- Pt8AgAu in P2/m: LDA (VWN) (remark: doubtful: it includes the strain energy of another functional's geometry) ΔE_mix vs. R-3m Pt4Ag and R-3m Pt4Au -6.031 meV per atom